Simulation summary

crystal & space group & functional & remark & result \\
\hline
BiAs3S6 & P21/m & HSE06 + spin-orbit coupling & - & σ/τ (undoped, best-conducting axis, 600 K) 0.00011 ×10¹⁸ per Ω m s; σ/τ (undoped, best-conducting axis, 900 K) 0.010 ×10¹⁸ per Ω m s; undoped electrical conductivity over relaxation time along the second principal axis at 600 K 3.2e-05 ×10¹⁸ per Ω m s; undoped electrical conductivity over relaxation time along the second principal axis at 900 K 0.0025 ×10¹⁸ per Ω m s; intrinsic conductivity per relaxation time σ/τ at 600 K along the least conductive axis 1.3e-05 ×10¹⁸ per Ω m s; intrinsic conductivity per relaxation time σ/τ at 900 K along the least conductive axis 0.0011 ×10¹⁸ per Ω m s \\
Cd$_{2}$BaGe$_{2}$ & I4/mmm, tetragonal & r²SCAN + spin-orbit coupling & The undoped crystal's own electrons and holes change the coefficient by 10 μV/K or more up to 10²¹ per cm³ at 300 K, up to 10²¹ at 600 K and up to 10²¹ at 900 K, and the second set's often at heavier doping and lower temperature too. Those values, of which some even have their sign reversed, hang on the overlap, and on giving electrons and holes the same relaxation time. r2SCAN can close a real gap & undoped electrical conductivity over relaxation time along the a axis at 300 K 220 ×10¹⁸ per Ω m s; undoped electrical conductivity over relaxation time along the a axis at 600 K 230 ×10¹⁸ per Ω m s; undoped electrical conductivity over relaxation time along the a axis at 900 K 240 ×10¹⁸ per Ω m s; intrinsic c-axis conductivity per unit relaxation time (σ$_{c}$/τ) at T = 300 K 150 ×10¹⁸ per Ω m s; intrinsic c-axis conductivity per unit relaxation time (σ$_{c}$/τ) at T = 600 K 170 ×10¹⁸ per Ω m s; intrinsic c-axis conductivity per unit relaxation time (σ$_{c}$/τ) at T = 900 K 190 ×10¹⁸ per Ω m s \\